Computed values

SiH2Cl2 adsorbed on fluorinated MgO(111), with 13.1 bridging F per nm² (coverage 1.09 per nm², intact) was studied in r2SCAN+rVV10, where its nearest nonbonded approach of adsorbate Cl to surface Mg equals 3.90 Å, its largest Δd(Si-H) on adsorption equals -0.001 Å and its largest Δd(Si-Cl) on adsorption equals 0.001 Å.